Computed values

Zr5TaGe4 in #83, -1% (001) biaxial strain; r2SCAN meta-GGA; V/N 18.7 Å3/atom
Co2Cu7Sn3 in #156; SevenNet-0 (machine-learned potential); V/N 14.0 Å3/atom
ScICl in #1; r2SCAN+D3(BJ); V/N 29.3 Å3/atom
SrNi2SiGe in #107; MACE-MPA-0 (machine-learned potential); V/N 17.5 Å3/atom